DFT results

Formula; System; Functional; Remark; Zinc-67 quadrupolar coupling C_Q [MHz]
amorphous GaZnO_x (Ga/Zn = 1/2); "Zn atom (bonded to 4 O; to 5 O without the defect; 2.42 Å from the defect) at an O vacancy (charge +2; the missing O was bonded to 1 Ga and 3 Zn; nearest metals Ga at 2.1 Å, Zn at 2.3 Å, Zn at 2.4 Å, Zn at 2.5 Å and Zn at 3.2 Å)"; HSE06 on r2SCAN geometries; "such values missed their lab check; a learned potential made the glass; the sign means little, as η is near 1"; -25.1
amorphous InZnO_x (In/Zn = 1/2); "Zn atom (bonded to 4 O; 2.24 Å from the defect) at interstitial H (charge -1; as a hydroxyl; nearest metals Zn at 2.2 Å, Zn at 2.2 Å, Zn at 2.6 Å, In at 2.7 Å and In at 2.9 Å)"; HSE06 on r2SCAN geometries; "such values missed their lab check; a learned potential made the glass; it may ionize in a larger cell; metals trap two of the electrons, and in HSE06 such forms are almost never as stable as charge +1"; 22.2